LaRu3B2 [P6/mmm], r2SCAN structure by r2SCAN + SOC → G/A (ballistic) across (0001) 0.722 ×10¹⁵ S/m², G/A (ballistic) across (10-10) 0.614 ×10¹⁵ S/m², G/A (ballistic) across (11-20) 0.612 ×10¹⁵ S/m², G/A (ballistic) across (10-11) 0.731 ×10¹⁵ S/m²
rutile TiO2 with 2 Zn for Ti and 2 O vacancies in 8 formula units, lowest arrangement found, stress-free, space group P1 by DFT-PBEsol (remark: not checked against measurements; the rutile cell is probably only metastable) → lowest non-acoustic phonon frequency at the gamma point (22-atom cell, LO-TO splitting omitted) 75 cm^-1, highest Γ-point optical phonon frequency (22-atom cell, without LO-TO splitting) 854 cm^-1
clean (111) surface of copper in comparison with amorphous SiO2 bearing 4.1 OH per square nanometer, initial uptake of HfCl4 after the inhibitor butylphosphonic acid (100 Pa; a layer with a one-molecule gap in each cell wherever it stays), precursor at 10 Pa by transition-state theory on optB88-vdW//r2SCAN+rVV10 (no better than guessing on published processes) (remark: r2SCAN+rVV10 missed its lab check on sticking probabilities; first steps on ideal surfaces, not a film's selectivity; one patch of a glass that a learned potential made; the slab has a lower form; this approach missed its lab check on selectivity; uptake on Cu(111) is rough; uptake on SiO2 may be too high) → log10 of the Cu(111)/SiO2 uptake rate ratio at 150 °C -10.4, log10 of the Cu(111)/SiO2 uptake rate ratio at 250 °C -9.2, log10 of the Cu(111)/SiO2 uptake rate ratio at 350 °C -8.5
rock salt Zn0.67Mg0.33O with uncompensated vacancies on 2.08% of the O sites, stress-free, one quasi-random Zn32Mg16O47 cell by DFT (LDA) (remark: not checked against measurements) → cell parameter a 4.193 Å
Pca2₁ HfO2 with 6.25% Al on cation sites, compensated by vacancies on 1.56% of O sites, clamped to the polar phase's (111) plane at -2% biaxial strain, in its own lowest orientation, one quasi-random Hf30Al2O63 cell by HSE06 on r2SCAN+rVV10 geometries (remark: not checked against measurements; the polar phase is strongly distorted; the best-oriented polar phase is strongly distorted) → ΔE relative to the polar Pca2_1 film 0.0 meV per formula unit
H3PO4-assisted aqueous reaction Si(OSiH3)2(OH)-NHSiH3 + H2O (Si–N cleavage, Si oxynitride cluster model), 3 further explicit waters, etchant at 1 mol/L, associative path by B3LYP-D4/C-PCM (remark: this method missed its lab check; ωB97M-V's Si-N barriers are far below those from measured etch rates) → ΔG at 25 °C from the lower to the upper of the two points defining the ωB97M-V barrier 55.1 kJ mol⁻¹
amorphous SiO2 surface with an OH density of 4.1 nm⁻², reaction [C2H3O2]* + AlMe2(OiPr) → Me* + [C2H3O2]AlMe(OiPr) (AlMe2(OiPr) = isopropoxodimethylaluminium) at a full inhibitor layer of acetic acid (bound by AcOH + OH* → C2H3O2* + H2O; 3.4 per nm²), less one molecule per cell,, 1.45 nm² cell, gas at 10 Pa by transition-state theory on rev-vdW-DF2//r2SCAN+rVV10 (remark: not checked against measurements; a higher saddle may lie on the way; an unconfirmed saddle; one patch of a glass that a learned potential made; the slab has a lower form; with estimated vibrations) → log10(k/s⁻¹) from the adsorbed state at 250 °C -2.3
splitting of surface-bound SiI2N(C(CH3)(NCH(CH3)2))(CH(CH3)2) into surface-bound SiI2 and N,N'-diisopropylacetamidinate fragments on the Si-terminated (111) face of CoSi2, iPr-amd: N,N'-diisopropylacetamidinate by optB88-vdW//rev-vdW-DF2 (remark: the same calculation in rev-vdW-DF2 missed its lab check) → transition-state energy relative to the adsorbed reactant 0.90 eV